Calculated properties

| crystal | system | theory | remark | result |
|---|---|---|---|---|
| gaseous SeCl(OiPr) | name: chloro(isopropoxo)selenium | binary-encounter-Bethe (BEB) theory on G0W0 levels//ωB97X-D3(BJ) | this method missed its lab check | total electron ionization (EI) cross-section maximum 17.9 Å² |
| gaseous BrF | name: bromine monofluoride | binary-encounter-Bethe (BEB) theory on G0W0 levels//ωB97X-D3(BJ) | this method missed its lab check | total electron ionization (EI) cross-section maximum 4.94 Å² |
| gaseous Al(vinyl) | name: vinylaluminium | binary-encounter-Bethe (BEB) theory on Hartree-Fock orbitals with an ωB97M-V threshold | this method missed its lab check | total electron ionization (EI) cross-section maximum 8.90 Å² |
| gaseous CBr | name: bromomethylidyne radical | binary-encounter-Bethe (BEB) theory on Hartree-Fock orbitals with an ωB97M-V threshold | this method missed its lab check | total electron ionization (EI) cross-section maximum 5.73 Å² |
| gaseous CF3CF2CH3 | name: 1,1,1,2,2-pentafluoropropane | binary-encounter-Bethe (BEB) theory on G0W0 levels//ωB97X-D3(BJ) | this method missed its lab check | total electron ionization (EI) cross-section maximum 11.4 Å² |
| gaseous Zn(dmae) | name: (2-dimethylaminoethoxo)zinc | binary-encounter-Bethe (BEB) theory on G0W0 levels//ωB97X-D3(BJ) | this method missed its lab check | total electron ionization (EI) cross-section maximum 18.3 Å² |
| gaseous CF2I2 | name: difluorodiiodomethane | binary-encounter-Bethe (BEB) theory on Hartree-Fock orbitals with an ωB97M-V threshold | this method missed its lab check | total electron ionization (EI) cross-section maximum 12.6 Å² |
| gaseous GeCl3(NCO) | name: trichloro(isocyanato)germane | binary-encounter-Bethe (BEB) theory on G0W0 levels//ωB97X-D3(BJ) | this method missed its lab check | total electron ionization (EI) cross-section maximum 16.7 Å² |
| gaseous PCl2(NiPr2) | name: dichloro(diisopropylamino)phosphine | binary-encounter-Bethe (BEB) theory on G0W0 levels//ωB97X-D3(BJ) | this method missed its lab check | total electron ionization (EI) cross-section maximum 30.0 Å² |
| gaseous BMe(OEt) | name: ethoxo(methyl)boron | binary-encounter-Bethe (BEB) theory on G0W0 levels//ωB97X-D3(BJ) | this method missed its lab check | total electron ionization (EI) cross-section maximum 12.7 Å² |
| gaseous SiF2(NH2)2 | name: diaminodifluorosilane | binary-encounter-Bethe (BEB) theory on Hartree-Fock orbitals with an ωB97M-V threshold | this method missed its lab check | total electron ionization (EI) cross-section maximum 8.97 Å² |
| gaseous AlH2(NEtMe2) | name: (ethyldimethylamine)dihydridoaluminium | binary-encounter-Bethe (BEB) theory on G0W0 levels//ωB97X-D3(BJ) | this method missed its lab check | total electron ionization (EI) cross-section maximum 18.7 Å² |
| gaseous BMe2(OPh) | name: dimethyl(phenoxy)borane | binary-encounter-Bethe (BEB) theory on G0W0 levels//ωB97X-D3(BJ) | this method missed its lab check | total electron ionization (EI) cross-section maximum 23.6 Å² |
| gaseous MoS | name: molybdenum monosulfide | binary-encounter-Bethe (BEB) theory on G0W0 levels//ωB97X-D3(BJ) | not checked against measurements | total electron ionization (EI) cross-section maximum 11.3 Å²; energy of the electron-impact ionisation cross-section maximum 57 eV |
| gaseous GeF3(NH2) | name: aminotrifluorogermane | binary-encounter-Bethe (BEB) theory on G0W0 levels//ωB97X-D3(BJ) | this method missed its lab check | total electron ionization (EI) cross-section maximum 8.43 Å² |
| gaseous AlF(NH2)2 | name: diamidofluoroaluminium | binary-encounter-Bethe (BEB) theory on Hartree-Fock orbitals with an ωB97M-V threshold | this method missed its lab check | total electron ionization (EI) cross-section maximum 8.32 Å² |